First-principles data

Task: estimate the DD-RSH-CAM result for C₆HBr₂N₃O₆ [C2, monoclinic] (external pressure of 1.5 GPa).
Answer: calculated band gap 4.86 eV

Q: What does GGA-PBEsol give for MgB₂GeO₆ [R3̄, rhombohedral] (external pressure of 2 GPa)?
A: The cell volume per atom is 8.7 Å^3/atom.

Task: estimate the rMS-RPBEl result for Lu₂FeO₄ [I4/mmm, tetragonal] (remark: doubtful: the cells may be in different spin or electronic states, so their differences needn't come from the stated change).
Answer: cell volume per atom 11.7 Å^3/atom

Q: What does GGA-PBEsol give for HgSnBi₂ [Pmmn, orthorhombic]?
A: The formation energy from the elements is 0.03 eV atom⁻¹.

Q: What does r2SCAN meta-GGA give for ZrRh4Ga3 [R-3m] (+2% biaxial strain in the (0001) plane, other dimensions held) (remark: doubtful)?
A: The strain energy Es is 14.80 meV per atom.

Q: What does DFT-LDA give for CrCoPd₆ [P4/mmm, tetragonal] (remark: not the ground state)?
A: The calculated band gap is 0.00 eV.

Task: estimate the GFN1-xTB (tight binding) result for Ag₉Pt [Pmmm, orthorhombic] (remark: without LO-TO splitting).
Answer: highest Γ-point phonon frequency 161 cm^-1

Q: What does HSE06 hybrid DFT give for Na₂PbMnP₂O₈ [P3̄m1, trigonal]?
A: The calculated band gap is 5.09 eV.

Task: estimate the TASK result for Pt₂Si₃ [P6₃/mmc, hexagonal] (external pressure of 4 GPa).
Answer: calculated band gap 0.00 eV

Q: What does DFT-LDA give for RbCN [Pmmn]?
A: The hole conductivity effective mass (directional harmonic mean) is 2.830 m0, the modulus of rigidity (Hill average) is 5.03 GPa, the VRH-averaged elastic modulus E is 13.91 GPa, the ν_VRH is 0.382 and the longitudinal sound velocity vl (polycrystalline) is 3.169 km/s.

Task: estimate the GGA-PBEsol result for indium gallium zinc oxide (ZnInGaO₄) [Imma, orthorhombic] (remark: doubtful).
Answer: hole conductivity effective mass (directional harmonic mean) 1.410 m0

Q: What does GGA-PBEsol give for Ge₂SnO₄ [C2/m, monoclinic]?
A: The formation energy from the elements is -1.44 eV atom⁻¹.

Task: estimate the r2SCAN meta-GGA result for CaPbHfNbO₆ [P4/nmm, tetragonal].
Answer: cell volume per atom 13.4 Å^3/atom

Q: What does GGA-PBEsol give for B19 WIr (+2.4% axial strain in the [001] direction)?
A: The density of electronic states g(E) within roughly 0.2 eV on either side of the Fermi level is 0.666 states/eV per atom, the strain energy Es is 13.30 meV per atom and the uniaxial tensile stress (negative in compression) is 11.80 GPa.

Task: estimate the r2SCAN meta-GGA result for AgCuHgGeSe₄ [Ama2, orthorhombic] (-1.2% axial strain in the [100] direction).
Answer: density of electronic states g(E) within roughly 0.4 eV on either side of the Fermi level 0.375 states/eV per atom, strain energy Es 0.330 meV per atom and uniaxial tensile stress (negative in compression) -0.415 GPa

Q: What does r2SCAN+SOC give for NbW₄PtAl₂ [Pm, monoclinic]?
A: The density of electronic states g(E) within roughly 0.2 eV on either side of the Fermi level is 0.519 states/eV per atom.

Task: estimate the r2SCAN+D3(BJ) result for C₃₂H₁₆O₆ [P2₁/c, monoclinic].
Answer: maximum first-shell bond length around carbon 1.476 Å

Task: estimate the PBEsol+DMFT result for Zr4CrFe3 [P4/mmm].
Answer: largest long-lived d-shell local moment in the paramagnetic state 1.556 μ_B, maximum equal-time d-shell moment 2.481 μ_B and mass enhancement factor 2.026

Q: What does HISS give for Ga2In2As3Sb [P3m1]?
A: The K0 is 65 GPa.

Q: What does HSE12s give for carbon ditelluride (CTe₂) [Pbcn, orthorhombic]?
A: The calculated smallest valence-to-conduction band gap at the same k-point is 1.510 eV and the hole conductivity effective mass (directional harmonic mean) is 0.478 m0.

Task: estimate the MS1 result for Cr₃Au₅ [Cmmm, orthorhombic] (remark: not the ground state; doubtful: it includes the strain energy of another functional's geometry).
Answer: formation energy from the elements 0.02 eV atom⁻¹

Q: What does HSE06 hybrid DFT give for ScPb₂TaO₆ [P4/mmm, tetragonal]?
A: The calculated band gap is 3.18 eV.

Task: estimate the PET-OMat-S+D3(BJ) (machine-learned potential) result for Ba6SSe3Te2 [C2/m].
Answer: formation energy from the elements -1.98 eV atom⁻¹

Q: What does SevenNet-0 (machine-learned potential) give for LiSr₂AgP₂ [P6̄m2, hexagonal] (with the lattice vectors of LiBa₂AgP₂)?
A: The K0 is 26 GPa.